Computed values

CoZn (P4/mmm) | r2SCAN | permittivity at 633 nm (ε1) -4.5 | permittivity at 633 nm (ε2) 17
Sc3Pt4 (R-3) | r2SCAN | permittivity at 633 nm (ε1) -2.5 | permittivity at 633 nm (ε2) 19